First-principles data

Zr4CoPt intermetallic (space group I422), (1 0 0) surface, 9.7-Å-thick slab | SOGGA | D(E) averaged from about 0.2 eV below to about 0.2 eV above E_F 1.240 states/eV per atom
barium zinc germanide Ba4Zn3Ge (space group Pmm2) | r²SCAN+SOC | D(E) averaged from about 0.4 eV below to about 0.4 eV above E_F 0.851 states/eV per atom
Ca3Mg4Y2 intermetallic, slab model of the (0001) surface, thickness t ≈ 10 Å (ordered-cell indices), Sr substitution at the outermost Ca sites | PBEsol+SOC | work function φ 2.3 eV
potassium sodium niobium selenide K2NaNbSe4, slab model of the (100) surface, thickness t ≈ 12 Å (ordered-cell indices), Te substitution at the outermost Se sites | DFT (r2SCAN) | E_vac − E_CBM 4.3 eV
copper cadmium indium selenide Cu2CdIn2Se5 (space group Cm), (0 1 0) surface, 4.1-Å-thick slab | N12 | VBM depth below vacuum 4.7 eV
NbRu2Zn intermetallic (space group Immm) | r²SCAN-L | D(E) averaged from about 0.4 eV below to about 0.4 eV above E_F 0.809 states/eV per atom
anti-CdI2-type dititanium oxide (space group P-3m1), F_O center, substituted fraction x = 1/9 | DFT (PBEsol) | D(E) averaged from about 0.4 eV below to about 0.4 eV above E_F 0.456 states/eV per atom
Cd5ZnS5Te (space group P3m1), Hg_Cd center (site 3 of 5), substituted fraction x = 1/20 | AM05 (remark: doubtful: it includes the strain energy of another functional's geometry) | energy of substitution 0.9 eV